1. ZnSn₄Te₅ (I4, tetragonal): HSE06 density of states within about 0.2 eV of the Fermi level 0.083 states/eV per atom
2. W₂Ta₃CN₄ (P3m1, trigonal), using the Ta₃Zr₂CN₄ cell parameters: r2SCAN density of states within about 0.2 eV of the Fermi level 0.208 states/eV per atom, shear modulus (Hill average) 190.4 GPa, Young's modulus (Hill average) 458.5 GPa, elastic constant C11 505.5 GPa, elastic constant C12 122.7 GPa, elastic constant C13 100.6 GPa
3. W2RuCo5 (Amm2), -3% uniaxial strain along [010]: PBEsol density of states within about 0.2 eV of the Fermi level 0.879 states/eV per atom, energy relative to the unstrained cell 16.27 meV/atom, uniaxial stress, positive in tension -15.41 GPa
4. InCu₃Au₄ (I4/mmm, tetragonal): PBEsol density of states within about 0.2 eV of the Fermi level 0.349 states/eV per atom
5. HfWS₄ (Cmm2, orthorhombic): r2SCAN+D3(BJ) density of states within about 0.2 eV of the Fermi level 0.524 states/eV per atom
6. antiperovskite InSc₃N (Pm-3m, cubic), under uniaxial strain of +1% in the [001] direction: vdW-DF-cx density of states within about 0.2 eV of the Fermi level 0.473 states/eV per atom, energy relative to the unstrained cell 1.169 meV/atom, uniaxial stress, positive in tension 2.013 GPa
7. AlGa₂N₂P (P3m1, trigonal), external pressure of 20 GPa: r2SCAN density of states within about 0.2 eV of the Fermi level 0.093 states/eV per atom
8. MoTi₂Ge₆ (C222, orthorhombic), biaxial ε_∥ = +1%, (001) plane: TASK density of states within about 0.2 eV of the Fermi level 0.283 states/eV per atom
9. VZr2TaSi4 (Pmmm), at 12 GPa: PBEsol density of states within about 0.2 eV of the Fermi level 0.464 states/eV per atom
10. Fe₄V₃ (I4/mmm, tetragonal), biaxial ε_∥ = -2%, (001) plane: PBEsol (remark: doubtful) density of states within about 0.2 eV of the Fermi level 0.632 states/eV per atom, spin polarisation near the Fermi level 9.96 %, largest spin moment on one atom 1.972 μB, energy relative to the unstrained cell 10.91 meV/atom, mean in-plane stress, positive in tension -7.652 GPa
11. Ir₂FeGe (Fm-3m, cubic): PBEsol (remark: doubtful) density of states within about 0.2 eV of the Fermi level 1.397 states/eV per atom
12. niobium disulfide (P-6m2, hexagonal), external pressure of 4 GPa: rev-vdW-DF2 density of states within about 0.2 eV of the Fermi level 0.889 states/eV per atom, mean Fermi velocity 2.626 10⁵ m/s
13. TiVIr6 (P-6m2), at 20 GPa: MS1 density of states within about 0.2 eV of the Fermi level 0.542 states/eV per atom
14. RuB (P-6m2), at 4.5 GPa: HSE06 density of states within about 0.2 eV of the Fermi level 0.185 states/eV per atom, mean Fermi velocity 9.647 10⁵ m/s
15. Ni3CdAl2 (P4/mmm): LDA density of states within about 0.2 eV of the Fermi level 0.464 states/eV per atom
16. Sn₄CuPdNi₂ (P-3m1, trigonal): PBEsol density of states within about 0.2 eV of the Fermi level 0.487 states/eV per atom, shear modulus (Hill average) 46.59 GPa, Young's modulus (Hill average) 123.5 GPa, elastic constant C11 160.3 GPa, elastic constant C12 97.23 GPa, elastic constant C13 93.05 GPa